Compound, System, Functional, Zr–O nearest-neighbour bond length for charge 0 [Å], Zirconium displacement from the lattice site in the 0 charge state [Å]
anatase titanium(IV) oxide, Zr dopant on a Ti site, HSE06, 2.03, 0.00